| formula | space group | case | functional | remark | result |
|---|---|---|---|---|---|
| a-In-Zn-O (cation ratio In:Zn = 2:1) | - | O atom (neighbours Zn at 1.94 Å (which has 4 O), Zn at 1.95 Å (4 O), In at 2.08 Å (5 O)), quenched, defect-free, sample ID 7, 1 eV broadening applied, energy calibrant: measured ZnO peak | r2SCAN with half a core hole | not checked against measurements; a learned potential made the glass | O K-edge absorption intensity at the top of peak 1 of 3 (as a cross section) 1.21 Mb; O K-edge absorption cross section at the 2nd of 3 peaks 0.73 Mb; peak absorption cross section σ_peak at the oxygen K edge (3rd peak out of 3) 0.53 Mb |
| reaction Rh(hfac)(CO)2* + O* → Rh(CO)2* + CF3C(O)2CHC(CF3)O* on Rh(100) | - | hfac: hexafluoroacetylacetonate | harmonic transition-state theory on optB88-vdW//rev-vdW-DF2 | the same calculation in rev-vdW-DF2 missed its lab check on barriers; only an estimate, as no saddle converged | log10(k_f/s⁻¹) at 200 °C, per site at unit coverages 1.0; log10(k_f/s⁻¹) at 300 °C, per site at unit coverages 3.1; log10(k_f/s⁻¹) at 400 °C, per site at unit coverages 4.6; log10 k_b (s⁻¹ per site, unit coverages) at 300 °C 10.3 |
| GaN (gallium nitride) | - | Fe-vacancy pair (Fe_Ga–V_Ga), spin magnetic moments of 2 and 3 μB in charge states 0 and -1, respectively | HISS | the spin is unsure; may be a broken-symmetry spin state; this method missed its lab check | acceptor ionization energy (0/-1) 1.85 eV; charge-state transition level (0/-1) under the CBM 2.20 eV |
| gas-phase ligand exchange Ru(acac)3 + BH3 → RuH(acac)2 + BH2OC(CH3)(CHC(CH3)(O)) | - | acac: acetylacetonate | transition-state theory with Eckart tunneling on PBE0-D3(BJ)//ωB97X-D3(BJ) | not checked against measurements; overstated, as the saddle lies below the reactants | log10 k_HPL at 100 °C (k in cm³/molecule/s) -10.8; log10 k_HPL at 200 °C (k in cm³/molecule/s) -11.5; log10 k_HPL at 300 °C (k in cm³/molecule/s) -12.0; log10 k_HPL at 400 °C (k in cm³/molecule/s) -12.3 |
| 2H-MoS2 | P63/mmc | Cl on S's site next to a vacancy of Mo, 2H polytype, at the measured lattice, charge -3 | r²SCAN | - | Bader charge of one S atom 2.4 Å from the defect center -0.61 e; Mo Bader charge averaged over 2 atoms located 2.5 Å from the center of the defect 1.29 e; S Bader charge averaged over 2 atoms located 2.6 Å from the center of the defect -0.60 e; Bader charge of one S atom 3.3 Å from the defect center -0.67 e; Bader charge of one S atom 3.4 Å from the defect center -0.68 e; Mo Bader charge averaged over 2 atoms located 3.5 Å from the center of the defect 1.27 e |
| third transition state in the aqueous cleavage of the Si-O bond of SiF-O at a corner of the cube Si8O12, whose other corners bear H (a cluster model of SiO2) by HF2⁻ | - | 3 further explicit waters, etchant at 1 mol/L, associative path; at this point: H transfer | B3LYP-D4/C-PCM | - | interatomic distance r(Si-O) for the bond to the departing group 1.872 Å; magnitude of the imaginary wavenumber 282 cm-1 |
| corundum-type Ga2O3 | - | interstitial Pt (Pt_i) | r²SCAN | the spin is unsure; a lower state may be missing; the guest may have taken a host atom's site | N_unpaired (q = +4) 0.0 |
| the reaction CHNH2* → CNH2* + H* on Co/Si-terminated CoSi2(110) | - | - | harmonic transition-state theory on rev-vdW-DF2 | this method missed its lab check on barriers | log10 k_fwd (s⁻¹) at 200 °C 4.8; log10 k_fwd (s⁻¹) at 300 °C 6.4; log10 k_fwd (s⁻¹) at 400 °C 7.5; log10 k_b (s⁻¹ per site, unit coverages) at 300 °C 8.9 |
| WOCl4⁺ + THF + 2 e⁻ channel of gas-phase electron-impact ionization of WOCl4(thf) | - | thf: tetrahydrofuran | r2SCAN-D4//ωB97X-D3(BJ) | not checked against measurements | thermodynamic threshold (T = 0 K) 11.04 eV |
| amorphous phase of InGaZnO4 (270 K/ps quench) | - | O atom (bonded to 3 Ga and 1 Zn; 3.04 Å from the defect) at an O vacancy with one H 3.5 Å away (charge -1; as H on metal; the missing O was bonded to 1 In and 3 Zn; the metals nearest to the vacant site are In at 1.6 Å, In at 1.8 Å, Zn at 2.0 Å, Zn at 3.6 Å and In at 3.9 Å) | HSE06 on r2SCAN geometries | such values missed their lab check; a learned potential made the glass; metals trap two of the electrons, and in HSE06 such forms are almost never as stable as charge +1; includes a lasting rearrangement of the glass | C_Q (e²qQ/h) of ¹⁷O -3.48 MHz |
| monoclinic ZrO2 | P2_1/c | Ge-Nb pair (Ge_Zr–Nb_Zr), charge +1, atom: Ge with 6 O at 1.86 to 2.15 Å, part of the defect | PBEsol ΔSCF on r2SCAN geometries | such values missed their lab check | Ge 2p core-level binding energy shift relative to substitutional Ge on the Zr site in charge state 0 0.14 eV |
| addition channel of the gas-phase RuO4 + GeH4 reaction leading to RuO2(GeH3O)(OH) | - | - | ωB97X-D3(BJ) | - | change in entropy from reactants to products at 298 K and 1 bar -106.5 J/(mol K); change in zero-point energy on reaction 14.7 kJ mol⁻¹ |
| monoclinic HfO2 | P21/c | Ba on Hf's site next to a vacancy of O, charge -2, on the O site with 3 Hf at 2.04 to 2.14 Å, atom: Ba with 8 O at 2.39 to 3.37 Å, part of the defect | PBEsol ΔSCF on r2SCAN geometries | such values missed their lab check, which had only other elements | Ba 3d core-level binding energy shift relative to substitutional Ba on the Hf site in charge state -2 0.06 eV |
| amorphous Ga-Zn oxide (Ga:Zn = 1:2) | - | Ga atom (bonded to 5 O; 3.54 Å from the defect) at an O vacancy (charge +2; the missing O was bonded to 1 Ga and 2 Zn; nearest metals Zn at 1.8 Å, Ga at 1.9 Å, Zn at 2.2 Å, Ga at 3.1 Å and Zn at 3.4 Å) | r²SCAN | not checked against measurements; a learned potential made the glass; includes a lasting rearrangement of the glass; without the cell's charged background, about 0.2 eV higher per unit of positive charge; with the core hole its sign may differ | Ga 1s BE shift (initial state only) vs. mean Ga BE of the defect-free film 0.07 eV; change in the atom's initial-state Ga 1s binding energy on introducing the defect 0.09 eV |
| (CH2)_N in free-standing monolayer h-BN | - | - | rev-vdW-DF2 | - | stable defect charge q (E_F = midgap) -1 e |
| N diffusion along the coincidence interface of Rh(111) with TiN(001) | - | 16:11 coincidence cell, rotation angle 4.3°, TiN strained by 2.4% and -0.8% | GGA-PBEsol | the same calculation in r2SCAN missed its lab check; an idealized interface | E_m(N_i) along [-101] 1.25 eV; E_m(N_i) along [1-21] 1.25 eV |
| Si-H bond oxidation of an edge SiH-H on an H-terminated ten-silicon cage cluster representing Si(100), by aqueous H2O2 with NH3 | - | nonconcerted oxidation, 3 additional explicit H₂O, 1 M preformed etchant complex | r2SCAN-D4/SMD//B3LYP-D4 | this method missed its lab check | Gibbs energy of activation at 25 °C taken as the largest increase from the reactants or any preceding minimum 60.5 kJ mol⁻¹; log10 k (Eyring, per bond, k in s⁻¹, 25 °C, 1 M preassociated etchant) 2.2 |
| Ir(111)/Si-terminated 3C-SiC(111) coincidence interface containing Mo | - | preferred site, area per solute 0.77 nm², surface cell ratio 4:3, relative rotation 30°, residual SiC strain 1.9% / 1.9% | r²SCAN | an idealized interface, with no sites tried inside the SiC | shortest Mo-Ir distance from the solute 2.64 Å; Q_Bader(Mo solute) 1.24 e; m_Hirshfeld of the Mo solute 0.00 Bohr magnetons; Voronoi volume V_V of solute Mo 14.0 Å^3 |
| fluorinated w-ZnO(10-10), 11.9 F nm⁻² | - | surface Zn atom (bonded to 2 F and O, and to Cl of the adsorbate; 1.4 Å below the adsorbate-free surface's top heavy atom) beside intact adsorbed HfCl4, coverage 0.75 × 10¹⁴ cm⁻² | HSE06 ΔSCF on r2SCAN+rVV10 geometries | its lab check passed, but had no case like this; the surface is metastable, as it has a lower form; its calibration, in a metal, may not carry over; at best metastable, as a reacted form is lower; a bond of the surface opens | Zn 2p3/2 binding energy (referenced to the vacuum level of the adsorbate-free surface, calibrated to one measured line) 1029.40 eV |
| Ti2N (titanium nitride) | P4_2/mnm | substitutional In on the N site (In_N) | RPBE on r2SCAN geometries | not checked against measurements | solution energy of In relative to bulk In and N2 9.39 eV |
| HfSiO4 | I4_1/amd | F-Ti pair (F_O–Ti_Hf), most favourable atomic arrangement for each defect charge | HSE | not checked against measurements | ΔE_f (q = +1, E_F = E_VBM) at a hydrostatic volume change ΔV/V_0 = -1.5% -127 meV; ΔE_f (q = +1, E_F = E_VBM) at a hydrostatic volume change ΔV/V_0 = +1.5% 115 meV; formation enthalpy change of the defect in charge state +1 with -2% equibiaxial strain in the (001) plane, Fermi energy at the valence-band edge -345 meV; formation enthalpy change of the defect in charge state +1 with +2% equibiaxial strain in the (001) plane, Fermi energy at the valence-band edge 241 meV; change in defect formation energy at -1% strain under uniaxial stress along [100] for charge state +1, most favorable orientation, Fermi level at the VBM -107 meV; change in defect formation energy at +1% strain under uniaxial stress along [100] for charge state +1, most favorable orientation, Fermi level at the VBM 31 meV |
| amorphous In-Ga-Zn-O (In:Ga:Zn = 2:3:1) | - | Ga atom (bonded to 4 O; 3.10 Å from the defect) at interstitial H (charge +1; as a hydroxyl; nearest metals In at 2.5 Å, In at 2.6 Å, In at 2.8 Å, In at 2.9 Å and Ga at 3.1 Å) | r²SCAN | such values missed their lab check; a learned potential made the glass | ⁷¹Ga quadrupole coupling constant (C_Q) 15.7 MHz; η (EFG) 0.32 |
| initially clean Al(110) with 4.4 Br atoms added per nm² | - | recoil ejection of AlBr from the surface, one run with AlBr recoiling as a unit at an initial 3.15 eV along the outward normal, bound to the surface by 7 Al–Al bonds, its Al starting 2.31 Å below the uppermost atom, 0.90 nm² supercell at 0 K | r2SCAN molecular dynamics | - | net spin moment inside the atomic spheres of the AlBr at 280.33 fs 0.00 Bohr magnetons; net spin moment inside the atomic spheres of the AlBr at 381.62 fs 0.00 Bohr magnetons |
| OH-terminated SiO2(101) (α-cristobalite, single silanols, 4.9 OH nm⁻²) | - | etch step (*O)SiF3 + HF(g) + H2O(g) → *OH + H2O(g) + SiF4(g) (HF breaking the last Si-O back bond, with H2O as the proton's relay), 1.63 nm² slab model | HSE06-D3(BJ)//r2SCAN+rVV10 | the saddle covers only a later part of the step; the saddle covers only part of the step | calculated electronic band gap of the thin slab in the transition structure, with surface states included 7.76 eV |
| Hf(NMe2)4 adsorbed on AlN(10-10), with one OH on each top Al and one H on each top N | - | molecular adsorption, coverage 1.08 nm⁻² | RPBE-D3//r2SCAN+rVV10 | not checked against measurements; the surface is metastable, as it has a lower form; at best metastable, as a reacted form is lower in r2SCAN+rVV10 | E_ads (negative for stable adsorption) -1.15 eV |
| the gas-phase dissociation SeCl(OSiMe3)⁻ → SeCl + OSiMe3⁻ | - | - | ωB97M-V//ωB97X-D3(BJ) | not checked against measurements | dissociation energy (T = 0 K) 1.74 eV |
| As-terminated GaAs(001)/Al2O3 heterostructure | - | As atom (bonded to 2 Ga at 2.48 to 2.54 Å and 1 As at 2.48 Å; 0.0 Å from the defect's centre; 1.2 Å into the GaAs from the interface) at an As dangling bond (backed by two Ga and one As) (charge -1; 1.2 Å into the GaAs from the interface) in a stack | PBEsol ΔSCF on HSE06 geometries | atoms' shifts narrowly missed their lab check; one small model of the interface | ΔBE(As 3d) vs. the interior average of defect-free GaAs -0.09 eV; ΔE_init(As 3d) relative to the mean binding energy inside defect-free GaAs -0.11 eV; final-state shift ΔE_fin(As 3d) relative to the defect-free GaAs interior mean 0.02 eV |
| Au segregated to the coincidence interface between Mo(110) and body-centered cubic Ta(110) | - | A = 0.63 nm² per solute, coincidence lattice of 9:8 surface meshes, azimuthal rotation 19.5°, Ta strained by 1.1% and 1.1% | GGA-PBEsol | the same calculation in r2SCAN missed its lab check; an idealized interface, with no sites tried inside the Ta; an atom of the conductor has entered the other material | Rice-Wang strengthening energy per solute atom (positive = strengthening, negative = embrittling), solute remaining on the Mo surface -1.80 eV |
| adsorbate-free As-terminated Si(001) surface with 2×1 periodicity | - | reaction S (adatom) + As (top layer) → S (top layer) + As (adatom) (incorporation of an adatom), lateral cell area of 2.36 nm² | r2SCAN+rVV10 | - | mean length of the bonds between the sulfur adatom and neighbouring substrate atoms 2.26 Å |
| amorphous In-Ga-Zn-O (In:Ga:Zn = 2:1:3) | - | O atom (bonded to 2 In and 2 Zn; 2.96 Å from the defect) at an O vacancy holding one H (charge -1; as H on metal; the missing O was bonded to 1 In, 1 Ga and 1 Zn; nearest metals Zn at 1.7 Å, Ga at 1.7 Å, In at 2.3 Å, In at 2.8 Å and Zn at 3.2 Å) | HSE06 on r2SCAN geometries | such values missed their lab check; a learned potential made the glass; it may ionize in a larger cell; metals trap two of the electrons, and in HSE06 such forms are almost never as stable as charge +1 | C_Q (e²qQ/h) of ¹⁷O -3.58 MHz |
| otherwise uncovered germanium (001) surface with 2×1 periodicity | - | reaction AsH* → As* + H* (decomposition of an adsorbed fragment; the group's H moves to a surface Ge atom that is three or more bonds from its site) bridging neighbouring atoms of two dimers in one row (Ge and Ge), lateral cell area of 2.56 nm² | rev-vdW-DF2//r2SCAN+rVV10 | not checked against measurements; other bonds change too; the surface rearranged as it relaxed | Δ_rE -0.26 eV |
| a-Si2N2O with 1.7 NH2/nm², 3.4 OH/nm² and 3.4 NH/nm² | - | Br atom (bonded to Hf; one of 4 alike) of intact adsorbed HfBr4, coverage 0.85 × 10¹⁴ cm⁻² | r2SCAN+rVV10 | one small patch, and a learned potential made the glass; the surface is metastable, as it has a lower form | Br–Hf bond length 2.51 Å; perpendicular height above the outermost heavy atom of the adsorbate-free substrate 3.1 Å |